Task: estimate the HSE06 result for monoclinic MgZnCdSeTe2 (space group C2, monoclinic) (remark: doubtful: it includes the strain energy of another functional's geometry).
Answer: energy of mixing from MgZn2SeTe2 and MgCd2SeTe2 in the Imm2 structure 0.840 meV/atom